DFT results

scalar-relativistic ωB97M-V predicts that an isolated system of one neutral titanium atom and one neutral selenium atom (lowest electronic state found, head-on collision, by centre-of-mass energy) (remark: not checked against measurements) has a distance of closest approach (at 1000 eV) of 0.540 Å and a distance of closest approach (at 3000 eV) of 0.3773 Å. scalar-relativistic LDA gives an isolated system of one neutral strontium atom and one neutral silver atom (lowest electronic state found, head-on collision, by centre-of-mass energy) (remark: not checked against measurements) a distance of closest approach (at 1 eV) of 2.049 Å, a distance of closest approach (at 3 eV) of 1.910 Å, a distance of closest approach (at 10 eV) of 1.679 Å, a distance of closest approach (at 30 eV) of 1.430 Å, a distance of closest approach (at 100 eV) of 1.150 Å and a distance of closest approach (at 300 eV) of 0.915 Å. scalar-relativistic PBE0 predicts that an isolated pair of neutral Na and Sn atoms (lowest electronic state found, head-on collision, by centre-of-mass energy) (remark: not checked against measurements) has a distance of closest approach (at 1 eV) of 2.065 Å, a distance of closest approach (at 3 eV) of 1.875 Å, a distance of closest approach (at 10 eV) of 1.565 Å, a distance of closest approach (at 30 eV) of 1.272 Å, a distance of closest approach (at 100 eV) of 0.994 Å and a distance of closest approach (at 300 eV) of 0.748 Å. scalar-relativistic Hartree-Fock gives an isolated pair of neutral F and Sn atoms (lowest electronic state found, head-on collision, by centre-of-mass energy) (remark: not checked against measurements) a distance of closest approach (at 1 eV) of 1.522 Å, a distance of closest approach (at 3 eV) of 1.467 Å, a distance of closest approach (at 10 eV) of 1.343 Å, a distance of closest approach (at 30 eV) of 1.176 Å, a distance of closest approach (at 100 eV) of 0.941 Å and a distance of closest approach (at 300 eV) of 0.701 Å. scalar-relativistic r²SCAN gives an isolated system of one neutral molybdenum atom and one neutral lanthanum atom (lowest electronic state found, head-on collision, by centre-of-mass energy) (remark: not checked against measurements) a distance of closest approach (at 300 eV) of 0.966 Å, a distance of closest approach (at 1000 eV) of 0.711 Å and a distance of closest approach (at 3000 eV) of 0.513 Å. scalar-relativistic ωB97M-V predicts that an isolated pair of neutral Br and Pd atoms (lowest electronic state found, head-on collision, by centre-of-mass energy) (remark: not checked against measurements) has a distance of closest approach (at 1000 eV) of 0.649 Å and a distance of closest approach (at 3000 eV) of 0.4646 Å. scalar-relativistic PBE0 predicts that an isolated pair of neutral Cs and Tl atoms (lowest electronic state found, head-on collision, by centre-of-mass energy) (remark: not checked against measurements) has a distance of closest approach (at 300 eV) of 1.055 Å, a distance of closest approach (at 1000 eV) of 0.790 Å and a distance of closest approach (at 3000 eV) of 0.579 Å. scalar-relativistic Hartree-Fock predicts that an isolated system of one neutral yttrium atom and one neutral bismuth atom (lowest electronic state found, head-on collision, by centre-of-mass energy) (remark: not checked against measurements; lacks spin-orbit coupling, which matters here) has a distance of closest approach (at 1 eV) of 2.422 Å, a distance of closest approach (at 3 eV) of 2.220 Å, a distance of closest approach (at 10 eV) of 1.942 Å, a distance of closest approach (at 30 eV) of 1.633 Å, a distance of closest approach (at 100 eV) of 1.290 Å and a distance of closest approach (at 300 eV) of 1.003 Å. scalar-relativistic CCSD(T) gives an isolated system of one neutral nickel atom and one neutral copper atom (lowest electronic state found, head-on collision, by centre-of-mass energy) (remark: not checked against measurements) a distance of closest approach (at 1 eV) of 1.701 Å, a distance of closest approach (at 3 eV) of 1.596 Å, a distance of closest approach (at 10 eV) of 1.410 Å and a distance of closest approach (at 100 eV) of 0.964 Å. scalar-relativistic PBE0 predicts that a free pair of neutral titanium atoms (lowest electronic state found, head-on collision, by centre-of-mass energy) (remark: not checked against measurements) has a distance of closest approach (at 1000 eV) of 0.4895 Å and a distance of closest approach (at 3000 eV) of 0.328 Å. scalar-relativistic MP2 gives an isolated system of one neutral rubidium atom and one neutral gold atom (lowest electronic state found, head-on collision, by centre-of-mass energy) (remark: not checked against measurements) a distance of closest approach (at 1 eV) of 2.046 Å, a distance of closest approach (at 3 eV) of 1.930 Å, a distance of closest approach (at 10 eV) of 1.717 Å, a distance of closest approach (at 30 eV) of 1.476 Å, a distance of closest approach (at 100 eV) of 1.199 Å and a distance of closest approach (at 300 eV) of 0.958 Å. scalar-relativistic Hartree-Fock gives an isolated system of one neutral argon atom and one neutral vanadium atom (lowest electronic state found, head-on collision, by centre-of-mass energy) (remark: not checked against measurements) a distance of closest approach (at 1 eV) of 2.408 Å, a distance of closest approach (at 3 eV) of 1.969 Å, a distance of closest approach (at 10 eV) of 1.618 Å, a distance of closest approach (at 30 eV) of 1.300 Å, a distance of closest approach (at 100 eV) of 0.956 Å and a distance of closest approach (at 300 eV) of 0.714 Å. scalar-relativistic MP2 gives an isolated system of one neutral sulfur atom and one neutral platinum atom (lowest electronic state found, head-on collision, by centre-of-mass energy) (remark: not checked against measurements; lacks spin-orbit coupling, which matters here) a distance of closest approach (at 1 eV) of 1.599 Å, a distance of closest approach (at 3 eV) of 1.552 Å, a distance of closest approach (at 10 eV) of 1.441 Å, a distance of closest approach (at 30 eV) of 1.275 Å and a distance of closest approach (at 100 eV) of 1.047 Å. scalar-relativistic CCSD(T) predicts that an isolated system of one neutral beryllium atom and one neutral cobalt atom (lowest electronic state found, head-on collision, by centre-of-mass energy) (remark: not checked against measurements; less sure, as one determinant describes the pair poorly) has a distance of closest approach (at 1 eV) of 1.461 Å and a distance of closest approach (at 3 eV) of 1.342 Å. scalar-relativistic CCSD(T) predicts that an isolated pair of neutral H and Ga atoms (lowest electronic state found, head-on collision, by centre-of-mass energy) (remark: not checked against measurements) has a distance of closest approach (at 1 eV) of 1.089 Å, a distance of closest approach (at 3 eV) of 1.012 Å, a distance of closest approach (at 10 eV) of 0.855 Å, a distance of closest approach (at 30 eV) of 0.655 Å, a distance of closest approach (at 100 eV) of 0.4352 Å and a distance of closest approach (at 300 eV) of 0.2861 Å. scalar-relativistic MP2 gives an isolated system of one neutral krypton atom and one neutral tellurium atom (lowest electronic state found, head-on collision, by centre-of-mass energy) (remark: not checked against measurements) a distance of closest approach (at 1 eV) of 2.680 Å, a distance of closest approach (at 3 eV) of 2.170 Å, a distance of closest approach (at 10 eV) of 1.837 Å, a distance of closest approach (at 30 eV) of 1.547 Å, a distance of closest approach (at 100 eV) of 1.223 Å and a distance of closest approach (at 300 eV) of 0.943 Å. scalar-relativistic CCSD(T) predicts that an isolated system of one neutral fluorine atom and one neutral lanthanum atom (lowest electronic state found, head-on collision, by centre-of-mass energy) (remark: not checked against measurements; the basis may hold a barely bound electron too tightly) has a distance of closest approach (at 3000 eV) of 0.3271 Å. scalar-relativistic PBE0 predicts that an isolated system of one neutral zinc atom and one neutral yttrium atom (lowest electronic state found, head-on collision, by centre-of-mass energy) (remark: not checked against measurements) has a distance of closest approach (at 1000 eV) of 0.607 Å and a distance of closest approach (at 3000 eV) of 0.4244 Å. scalar-relativistic CCSD(T) gives an isolated system of one neutral magnesium atom and one neutral cadmium atom (lowest electronic state found, head-on collision, by centre-of-mass energy) (remark: not checked against measurements) a distance of closest approach (at 1000 eV) of 0.518 Å and a distance of closest approach (at 3000 eV) of 0.3471 Å. scalar-relativistic Hartree-Fock gives an isolated system of one neutral arsenic atom and one neutral rhenium atom (lowest electronic state found, head-on collision, by centre-of-mass energy) (remark: not checked against measurements; lacks spin-orbit coupling, which matters here) a distance of closest approach (at 1 eV) of 2.089 Å, a distance of closest approach (at 3 eV) of 1.917 Å, a distance of closest approach (at 10 eV) of 1.679 Å, a distance of closest approach (at 30 eV) of 1.439 Å, a distance of closest approach (at 100 eV) of 1.155 Å and a distance of closest approach (at 300 eV) of 0.906 Å. scalar-relativistic CCSD(T) gives an isolated system of one neutral boron atom and one neutral neon atom (lowest electronic state found, head-on collision, by centre-of-mass energy) (remark: not checked against measurements) a distance of closest approach (at 1 eV) of 1.777 Å, a distance of closest approach (at 3 eV) of 1.361 Å, a distance of closest approach (at 10 eV) of 1.011 Å, a distance of closest approach (at 30 eV) of 0.789 Å, a distance of closest approach (at 100 eV) of 0.578 Å and a distance of closest approach (at 300 eV) of 0.4012 Å. scalar-relativistic ωB97M-V predicts that an isolated system of one neutral beryllium atom and one neutral potassium atom (lowest electronic state found, head-on collision, by centre-of-mass energy) (remark: not checked against measurements) has a distance of closest approach (at 1000 eV) of 0.2762 Å and a distance of closest approach (at 3000 eV) of 0.1518 Å. scalar-relativistic Hartree-Fock gives an isolated system of one neutral nitrogen atom and one neutral technetium atom (lowest electronic state found, head-on collision, by centre-of-mass energy) (remark: not checked against measurements) a distance of closest approach (at 3000 eV) of 0.274 Å. scalar-relativistic CCSD(T) predicts that an isolated pair of neutral Be and Cu atoms (lowest electronic state found, head-on collision, by centre-of-mass energy) (remark: not checked against measurements) has a distance of closest approach (at 1 eV) of 1.504 Å, a distance of closest approach (at 3 eV) of 1.367 Å, a distance of closest approach (at 10 eV) of 1.134 Å, a distance of closest approach (at 30 eV) of 0.896 Å, a distance of closest approach (at 100 eV) of 0.666 Å and a distance of closest approach (at 300 eV) of 0.474 Å. scalar-relativistic MP2 predicts that an isolated system of one neutral neon atom and one neutral gallium atom (lowest electronic state found, head-on collision, by centre-of-mass energy) (remark: not checked against measurements) has a distance of closest approach (at 1 eV) of 1.977 Å, a distance of closest approach (at 3 eV) of 1.649 Å, a distance of closest approach (at 10 eV) of 1.338 Å, a distance of closest approach (at 30 eV) of 1.098 Å, a distance of closest approach (at 100 eV) of 0.859 Å and a distance of closest approach (at 1000 eV) of 0.424 Å. scalar-relativistic ωB97M-V gives an isolated system of one neutral hydrogen atom and one neutral iridium atom (lowest electronic state found, head-on collision, by centre-of-mass energy) (remark: not checked against measurements) a distance of closest approach (at 300 eV) of 0.3732 Å, a distance of closest approach (at 1000 eV) of 0.2244 Å and a distance of closest approach (at 3000 eV) of 0.1307 Å. scalar-relativistic MP2 gives an isolated pair of neutral Li and Bi atoms (lowest electronic state found, head-on collision, by centre-of-mass energy) (remark: not checked against measurements) a distance of closest approach (at 300 eV) of 0.573 Å, a distance of closest approach (at 1000 eV) of 0.3696 Å and a distance of closest approach (at 3000 eV) of 0.2299 Å. scalar-relativistic MP2 predicts that an isolated system of one neutral chromium atom and one neutral rhodium atom (lowest electronic state found, head-on collision, by centre-of-mass energy) (remark: not checked against measurements; far from CCSD(T), as second order isn't enough) has a distance of closest approach (at 3 eV) of 1.495 Å, a distance of closest approach (at 10 eV) of 1.365 Å and a distance of closest approach (at 30 eV) of 1.216 Å. scalar-relativistic LDA gives an isolated system of one neutral zinc atom and one neutral mercury atom (lowest electronic state found, head-on collision, by centre-of-mass energy) (remark: not checked against measurements) a distance of closest approach (at 1 eV) of 2.128 Å, a distance of closest approach (at 3 eV) of 1.927 Å, a distance of closest approach (at 10 eV) of 1.671 Å, a distance of closest approach (at 30 eV) of 1.424 Å, a distance of closest approach (at 100 eV) of 1.151 Å and a distance of closest approach (at 300 eV) of 0.906 Å. scalar-relativistic r²SCAN predicts that an isolated system of one neutral rubidium atom and one neutral strontium atom (lowest electronic state found, head-on collision, by centre-of-mass energy) (remark: not checked against measurements) has a distance of closest approach (at 1000 eV) of 0.633 Å and a distance of closest approach (at 3000 eV) of 0.4512 Å. scalar-relativistic MP2 gives an isolated system of one neutral lithium atom and one neutral tungsten atom (lowest electronic state found, head-on collision, by centre-of-mass energy) (remark: not checked against measurements; lacks spin-orbit coupling, which matters here; less sure, as one determinant describes the pair poorly) a distance of closest approach (at 1 eV) of 1.781 Å and a distance of closest approach (at 3 eV) of 1.607 Å. scalar-relativistic PBE0 gives an isolated system of one neutral cadmium atom and one neutral antimony atom (lowest electronic state found, head-on collision, by centre-of-mass energy) (remark: not checked against measurements) a distance of closest approach (at 1 eV) of 2.279 Å, a distance of closest approach (at 3 eV) of 2.055 Å, a distance of closest approach (at 10 eV) of 1.783 Å, a distance of closest approach (at 30 eV) of 1.519 Å, a distance of closest approach (at 100 eV) of 1.236 Å and a distance of closest approach (at 300 eV) of 0.987 Å.